Mg2C [No. 225] | evGW0@r2SCAN | calculated energy gap: 1.38 eV
Au4Ag3In2 [No. 12] | r2SCAN+SOC | calculated energy gap: 0.00 eV
Y4Ga2N [No. 139], (001)-oriented surface, 14.8 Å film | r2SCAN+D3(BJ)+SOC | calculated energy gap: 0.00 eV
Ca2Pt2In [C2/c], (010) surface, 8.5 Å film | HISS | calculated energy gap: 0.00 eV
TiIr2 [No. 65], (100)-oriented surface, 5.8 Å film | LDA | calculated energy gap: 0.00 eV
TaSn3S4Se4 [No. 6], two-dimensional structure, 3 layers | r2SCAN+D3(BJ) | calculated energy gap: 0.00 eV
Y3PSe2, (10-10) film, about 14 Å thick ({211} on the underlying cubic axes) | HSE06 | calculated energy gap: 0.00 eV
TaIr2 [No. 141], (101)-oriented surface, 7.7 Å film | HSE06 | calculated energy gap: 0.00 eV